tetragonal MgZr<sub>2</sub>Rh (P4mm, No. 99) by PBEsol => elastic Debye temperature 350.4 K
orthorhombic BaHfS<sub>3</sub> (Cmcm, No. 63) by PBEsol => elastic Debye temperature 238.6 K
Sc3Ru2Co (Cmmm) by PBEsol => elastic Debye temperature 397.9 K
monoclinic Sb<sub>2</sub>Te<sub>3</sub>Se<sub>2</sub> (Cm, No. 8) by r2SCAN+D3(BJ) => elastic Debye temperature 125.8 K
monoclinic Mg<sub>2</sub>Ge<sub>2</sub>SbAs<sub>2</sub>P (C2, No. 5) by HSE06 => elastic Debye temperature 299.1 K
orthorhombic Zr<sub>2</sub>ZnN (Cmcm, No. 63) by r2SCAN => elastic Debye temperature 488.4 K
In2Ga3P4As (Cm) by PET-OMat-S (machine-learned potential) => elastic Debye temperature 335.3 K
ZnGa2S2Se2 (P1) by PET-OMat-S (machine-learned potential) => elastic Debye temperature 285.4 K
orthorhombic Mg<sub>2</sub>HgSe<sub>2</sub>Te (Cmc2<sub>1</sub>, No. 36) by r2SCAN => elastic Debye temperature 188.5 K
monoclinic Zr<sub>3</sub>TaPt<sub>2</sub>Ge<sub>4</sub> (Cm, No. 8) by r2SCAN => elastic Debye temperature 288.2 K
MoCo2Al (P4/mmm) by PBEsol => elastic Debye temperature 588.2 K
monoclinic PbCdSn<sub>2</sub>Se<sub>2</sub>S<sub>2</sub> (C2/m, No. 12) by PET-MAD-S 1.6 (machine-learned potential) => elastic Debye temperature 212.0 K
orthorhombic Sc<sub>3</sub>As<sub>2</sub>S (Immm, No. 71) by PBEsol => elastic Debye temperature 462.5 K
monoclinic BaSrCd<sub>2</sub>Sb<sub>2</sub>Br<sub>2</sub> (P2/m, No. 10) by PET-MAD-S 1.6 (machine-learned potential) => elastic Debye temperature 163.1 K
orthorhombic Sr<sub>2</sub>SiO<sub>4</sub> (Fddd, No. 70) by MACE-MPA-0 (machine-learned potential) => elastic Debye temperature 391.9 K
orthorhombic Hf<sub>2</sub>ZnC (Cmcm, No. 63) by PBEsol => elastic Debye temperature 329.6 K